Task: estimate the r2SCAN result for Cs₃SrZn₂F₉ (P3̄m1).
Answer: volume 16.8 Å³ per atom

Q: What does r2SCAN give for Ca₂Ni₃RuSi₄ (P4̄m2)?
A: The volume is 15.3 Å³ per atom.